First-principles data

Crystal  Space group  Method  Result
Cs2LiLaAt6  Fm-3m  r2SCAN+rVV10  convex hull distance ΔE_hull 23 meV/atom; crystal density 5.81 g/cc; formation energy with SOC -1.331 eV/atom
Li3Fe2HP4O14  P-1  r2SCAN+U  number of electrons in occupied 2p states per O atom 5.1; centre of gravity of the occupied O 2p states with respect to the top of the valence band -4.35 eV